DFT results

[TASK] an O vacancy with added F near the interface of SiO2 on Si0.75Ge0.25(001) strained to Si, 0.3 Å into the Si0.75Ge0.25 from interface 1 (remark: one site in one model; shallow levels aren't counted): stable charge state at the VBM of Si0.75Ge0.25 = 1 e, equilibrium charge state with EF at the conduction band edge of Si0.75Ge0.25 = -1 e